Simulation summary

orthorhombic InCdPS in Pmn21, No. 31 / G0W0 with spin-orbit coupling / calculated E_g 1.58 eV